Simulation summary

| formula | system | method | remark | result |
|---|---|---|---|---|
| H-covered AlN(0001) surface | neutral P atom on N's site, one top atom in four left bare, the rest capped with H, 1.00 nm² cell | HSE06-D3(BJ)//r2SCAN+rVV10 | r2SCAN+rVV10 missed its lab check; includes a rearrangement of the surface | segregation energy from the sixth atomic layer to the second atomic layer (negative if favourable) -1.99 eV |
| Si(110):Cl | neutral N atom on Si's site, cell cross-section 1.25 nm² parallel to the surface | r2SCAN+rVV10 | this method missed its lab check; includes a rearrangement of the surface; includes the strain of a crowded layer | segregation energy from the sixth atomic layer to the second atomic layer (negative if favourable) -0.74 eV; segregation energy from the sixth atomic layer to the third atomic layer (negative if favourable) -0.15 eV; segregation energy from the sixth atomic layer to the fourth atomic layer (negative if favourable) -0.07 eV |